Calculations on an O atom (bonded to 1 In, 1 Ga and 2 Zn; 2.65 Å from the defect) at interstitial H (charge -1; as a hydroxyl; nearest metals Ga at 2.4 Å, Zn at 2.7 Å, Ga at 2.8 Å, Zn at 2.8 Å and Zn at 3.0 Å) in amorphous multicomponent oxide with In, Ga and Zn cations in a mole ratio of 3:1:1 with HSE06 on r²SCAN geometries (remark: such values missed their lab check; a learned potential made the glass; it may ionize in a larger cell; metals trap two of the electrons, and in HSE06 such forms are almost never as stable as charge +1; includes a lasting rearrangement of the glass) yield a C_Q (e²qQ/h) of ¹⁷O of 3.17 MHz.

Calculations on a C atom (in CO; bonded to O, and to 3 Mo of the surface; one of 2 alike) of the adsorbed product of the step W(CO)5* → W(CO)4* + CO* (earlier: W(CO)6 dissociates at its bond to CO) on bare Mo(110) surface (adsorbate coverage of 0.89 per nm²) with PBEsol ΔSCF on r²SCAN+rVV10 geometries (remark: its lab check passed, but had no case like this; the product may have lower forms) yield an EB(C 1s) (EF = 0, calibrated to one experimental line) of 284.94 eV.

Calculations on single Re atom on free-standing monolayer 1H-WSe2 with a single W vacancy with RPBE on r²SCAN+rVV10 geometries (remark: the same calculation in r2SCAN+rVV10 missed its lab check; a second code binds it more weakly) yield a maximum binding energy over all sites, relative to the free atom (positive = bound) of 10.62 eV.

With RPBE on r²SCAN+rVV10 geometries, we obtain for ferroelectric orthorhombic (Pca2_1) Hf0.5Zr0.5O2(111) sandwiched between short-circuited Pt(111) electrodes (tFE = 6 cation layers, ordered alloy, Pt (FCC) strained to match the FE, single domain, abrupt metal/FE interfaces, P = 0 for cubic fluorite) (remark: not checked against measurements; an electrode reconstructed) a normal component of the electric field within the film (negative if directed against the polarisation) of 0.1 MV/cm.

Calculations on B_i in VSi2 (vanadium disilicide) (P6222) with RPBE (remark: not checked against measurements) yield a defect formation energy relative to the lowest-energy B site at the V-rich limit where a native defect becomes spontaneous of 0.81 eV, a defect formation energy relative to the lowest-energy B site at the Si-rich limit where a native defect becomes spontaneous of 0.00 eV and a ΔEf relative to the most stable B site (midpoint chemical potentials) of 0.00 eV.

Calculations on Mo(C6H6)2 adsorbed on a full inhibitor layer of acetic acid (bound by AcOH + NH2* → C2H3O2* + NH3; 4.3 per nm²), less one molecule per cell, on amorphous Si3N4 film surface with NH2 and NH site densities of 4.3 and 4.3 nm⁻², respectively (1.16 nm² periodic slab model) with transition-state theory on optB88-vdW//r²SCAN+rVV10 (remark: not checked against measurements; a structure isn't fully relaxed; one patch of a glass that a learned potential made; the slab has a lower form; with estimated vibrations) yield an activation energy of non-dissociative desorption at 250 °C (Arrhenius) of 0.92 eV, a log10[k_des,mol (s⁻¹)] at 150 °C of 5.5, a log10[k_des,mol (s⁻¹)] at 250 °C of 7.6 and a log10[k_des,mol (s⁻¹)] at 350 °C of 9.0.

With HSE06 on r²SCAN geometries, we obtain for a Ga atom (bonded to 5 O at 1.87 to 2.09 Å) in Ga-Zn-O in the amorphous phase (Ga:Zn at. ratio 1:1) (defect-free, melt-quenched sample 2) (remark: such values missed their lab check; a learned potential made the glass) a NQCC C_Q for Ga-71 of -24.7 MHz.

Calculations on the first-order saddle point on the gas-phase addition pathway from MoO2I2 + CH3OH to MoO(CH3O)(OH)I2 (on the singlet surface) with ωB97X-D3(BJ) yield an imag. freq. (abs. value) of 1327 1/cm and a sum of Hirshfeld atomic charges Σq over the fragment from reactant 1 of -0.01 e.

With r2SCAN, we obtain for a substrate-free layer, 0.78 nm thick, parallel to the (001) plane of MoSi2 (moly disilicide) (I4/mmm) (conduction along [010] at 300 K, slab of 6 atomic layers cleaved to leave Si 1.29 Å above the underlying Mo plane on each face, ordered array of 9.7 N adatoms per nm² on the upper face) (remark: not checked against measurements) a ballistic conductance per unit width of 5.03 G₀/nm, a ballistic electrical conductance divided by cross-section area of 0.499 ×10¹⁵ S/m², a ballistic conductance per unit area relative to bulk of 4.61 and a conductivity normalised by its bulk value at the same constant τ of 2.61.

Calculations on the aqueous cleavage of the Si-N bond of Si(NH2)2F-NHSiH3 (a cluster model of silicon nitride) by F⁻ (1 further explicit water, etchant at 1 mol/L, associative path) with ωB97M-V/C-PCM//B3LYP-D4 (remark: this method missed its lab check; with so few waters the separated reactants lie too high, so the etchant seems too reactive; ωB97M-V's Si-N barriers are far below those from measured etch rates) yield an overall free-energy barrier ΔG‡ (25 °C, largest climb from the reactants or any earlier minimum) of 98.8 kJ mol⁻¹ and a log10 of the pseudo-first-order Eyring rate constant per bond in s⁻¹ at 25 °C and 1 mol/L etchant of -4.5.

With r²SCAN on r²SCAN+rVV10 geometries, we obtain for a surface O atom (bonded to Ir, and to C of the adsorbate; 0.8 Å above the adsorbate-free surface's top heavy atom) beside reacted pyridine (split into C5H4N (on Ir and O) and H (on Ir)) on p(2×2)-O/Ir(111) (0.25 ML, fcc hollow) (adsorbate coverage of 0.98 per nm²) (remark: other products may be lower) an O Bader charge (ground state) of -1.10 e and a final-state Bader charge of O, including the core-hole charge of -0.71 e.

With PBE0-D3(BJ)/SMD//B3LYP-D4, we obtain for the H2SO4-promoted aqueous-phase hydrolysis of the Si-O linkage in the Si(OH)3-OSi(OH)3 cluster representing SiO2 (microsolvated by 3 additional H2O, c(preassociated etchant) = 1 mol/L, associative path) (remark: this method missed its lab check) an overall free-energy barrier ΔG‡ (25 °C, largest climb from the reactants or any earlier minimum) of 76.3 kJ mol⁻¹ and a log10 of the Eyring rate constant per bond (s⁻¹) at 25 °C and 1 M preassociated etchant of -0.6.